We ran r2SCAN+rVV10 on K9Ba9Sb8Te [R3m, No. 160] (short dopant–dopant distance) (remark: doubtful) and found that its defect–defect interaction energy (negative if attractive) is 0.133 eV.
When the (101) surface of TaMoN [P4/nmm] (8.6 Å film) is calculated with optB88-vdW (remark: doubtful: it includes the strain energy of another functional's geometry), the surface energy σ is 3.51 J/m2.
We ran DD-RSH-CAM on neutral Al on the Cu site (Al_Cu) in LiCuAl2Se4 [I-4, No. 82] (64-atom simulation cell) and found that its calculated width of the largest electronic gap close to E_F is 2.058 eV and its calculated electronic gap between occupied and empty levels is 1.506 eV.
When K2Li2PbO4 [C2/m, No. 12] is calculated with DFT-r2SCAN, the volume per atom is 13.5 Å3/atom.
We ran BEEF-vdW on CaP [P-62m] and found that its median optical excitation energy is 4.070 eV.
When Tl2PdHgCl6 [C2/m, No. 12] is calculated with DFT-PBEsol, the Debye temperature from elastic wave velocities is 112.3 K.
We ran CHGNet 0.3.0 (machine-learned potential) on Mg4Al2Ta2SeN7 [Cm, No. 8] (short dopant–dopant distance) and found that its defect–defect interaction energy (negative if attractive) is 0.467 eV.
When N substituting for O (site 2 of 2) in LaAuOS [P21] (1 in 8) is calculated with DFT-PBEsol, the calculated width of the largest electronic gap close to E_F is 1.989 eV and the calculated electronic gap between occupied and empty levels is 0.000 eV.
We ran vdW-DF-cx on the (100) surface of CaFePN [P4/nmm] (7.3 Å film) and found that its density of electronic states g(E) within roughly 0.2 eV on either side of the Fermi level is 0.594 states/eV per atom, its spin polarisation of the electronic states near the Fermi level is -36.73 % and its maximum site-projected spin moment is 1.190 μ_B.
We ran DFT-PBEsol on YSc2Al3N6 [P2/m, No. 10] and found that its volume per atom is 10.8 Å3/atom.
When an As-on-S substitution (As_S) (site 4 of 4) in In3GaS4Te2 [Cm, No. 8] (1/12 substitution) is calculated with r2SCAN+SOC (remark: doubtful: it includes the strain energy of another functional's geometry), the substitution energy is 1.63 eV.
We ran HISS+SOC on the (100) face of Tl2HgSnTe4 [I-42m, No. 121] (film thickness 16.8 Å) and found that its ionization potential is 5.70 eV.
We ran PET-OMAD-S (machine-learned potential) on Sc3Si5 [P-62m, No. 189] and found that its elastic stiffness coefficient c44 is 79.27 GPa, its Poisson's ratio (Voigt–Reuss–Hill average) is 0.201, its longitudinal wave speed c_L in a polycrystal is 7.599 km s⁻¹, its transverse wave speed c_T in a polycrystalline solid is 4.648 km s⁻¹ and its Debye temperature from elastic wave velocities is 601.7 K.
We ran HISS on an isolated sheet of Mn3PtS8 [R-3m, No. 166] (2L) and found that its conduction-band effective mass is 0.45 m₀.
We ran WC on the (001) surface of alpha-GaBr2 [Pnna] (10.0 Å film) and found that its electron affinity χ is 3.22 eV.
When Zn5SeTe4 [I-4m2, No. 119] is calculated with DFT-HSE06, the calculated energy band gap is 2.02 eV.